Calculated properties

formula & case & theory & remark & result \\
\hline
AlSb (F-43m) at a substitutional C doping level of 2.7×10²⁰ cm⁻³ (Sb-site dopant fraction x = 1.56%) & periodic impurity array (q = 0), undoped r2SCAN+rVV10 latt. params., w/o SOC & LAK on r2SCAN geometries & the same calculation in HSE06 missed its lab check & calculated band gap change of the undoped host at the same hole concentration in a jellium background 0.007 eV; optical effective mass for the same hole doping modelled by a uniform neutralising background instead of dopants 0.406 m₀; bare plasma energy of the undoped host with the same number of holes in jellium 0.954 eV \\
SiGe (F-43m) at a substitutional Zn doping level of 7.3×10²⁰ cm⁻³ (Ge-site dopant fraction x = 3.12%) & ordered alloy phase, periodic dopants in the neutral charge state, undoped r2SCAN lattice vectors, spin-orbit effects omitted & DFT (r2SCAN) & the same calculation in HSE06 missed its lab check & calculated band gap change of the undoped host at the same hole concentration in a jellium background 0.032 eV; optical effective mass for the same hole doping modelled by a uniform neutralising background instead of dopants 0.349 m₀; bare plasma energy of the undoped host with the same number of holes in jellium 2.41 eV \\
InAs (F-43m) with Hg on 3.12% of the In sites (5.6×10²⁰ cm⁻³) & periodic array of neutral dopants, at the undoped r2SCAN+rVV10 lattice, no spin-orbit coupling & DFT (r2SCAN) & the same calculation in HSE06 missed its lab check & calculated band gap change of the undoped host at the same hole concentration in a jellium background 0.010 eV; increase in the optical gap ΔE$_{g}$,opt (undoped host, equal hole density in jellium) 0.405 eV; optical effective mass for the same hole doping modelled by a uniform neutralising background instead of dopants 0.476 m₀; bare plasma energy of the undoped host with the same number of holes in jellium 1.27 eV \\
cubic ZnS (F-43m) doped with I on 3.12% of the S sites (8.0×10²⁰ cm⁻³) & non-SOC calculation, ordered array of neutral impurities, host at its undoped r2SCAN lattice constants & LAK on r2SCAN geometries & the same calculation in HSE06 missed its lab check & calculated change in E$_{g}$ on adding as many electrons to the undoped host in jellium -0.001 eV \\
InGaZnO4 (R3m) with V on 11.1% of the Zn sites (1.4×10²¹ cm⁻³) & crystal with Ga and Zn in separate layers, periodic array of neutral dopants, at the undoped r2SCAN lattice, no spin-orbit coupling & DFT (r2SCAN) & the same calculation in HSE06 missed its lab check & calculated change in E$_{g}$ on adding as many electrons to the undoped host in jellium -0.002 eV; optical gap widening in a charged cell of the undoped host with as many extra electrons and a uniform positive background 1.354 eV; electron optical mass in the jellium-doped pure host at equal carrier density 0.465 m₀; intraband plasma frequency of the pure host at equal electron doping with a homogeneous neutralizing background 2.01 eV \\
c-ZnS:I (F-43m) with I_S on 6.25% of S sites, 1.6×10²¹ cm⁻³ & non-SOC calculation, ordered array of neutral impurities, host at its undoped r2SCAN lattice constants & DFT (r2SCAN) & the same calculation in HSE06 missed its lab check & calculated change in E$_{g}$ on adding as many electrons to the undoped host in jellium -0.031 eV \\
CdTe (F-43m) at a substitutional Sb doping level of 9.0×10²⁰ cm⁻³ (Te-site dopant fraction x = 6.25%) & periodic impurity array (q = 0), undoped r2SCAN+rVV10 latt. params., w/o SOC & HSE06 on r2SCAN geometries & this method missed its lab check & calculated band gap change of the undoped host at the same hole concentration in a jellium background 0.003 eV; increase in the optical gap ΔE$_{g}$,opt (undoped host, equal hole density in jellium) 0.398 eV; optical effective mass for the same hole doping modelled by a uniform neutralising background instead of dopants 0.616 m₀; bare plasma energy of the undoped host with the same number of holes in jellium 1.42 eV \\
GaSb (F-43m) at a substitutional Te doping level of 2.7×10²⁰ cm⁻³ (Sb-site dopant fraction x = 1.56%) & periodic impurity array (q = 0), undoped r2SCAN+rVV10 latt. params., w/o SOC & TASK on r2SCAN geometries & the same calculation in HSE06 missed its lab check & calculated change in E$_{g}$ on adding as many electrons to the undoped host in jellium -0.001 eV \\